{"compound": "Fe3CoPd2", "space_group": "P3m1", "method": "PBEsol", "remark": "doubtful: the run may have ended in a false, metastable or unconverged electronic or spin state", "formation energy [eV/atom]": 0.15}
{"compound": "tungsten triselenide", "space_group": "P6/mmm", "method": "PBE", "density of states within about 0.4 eV of the Fermi level [states/eV per atom]": 0.744, "shear modulus (Hill average) [GPa]": 29.31, "Young's modulus (Hill average) [GPa]": 75.07, "elastic constant C11 [GPa]": 116.9, "elastic constant C12 [GPa]": 30.25, "elastic constant C13 [GPa]": 17.94}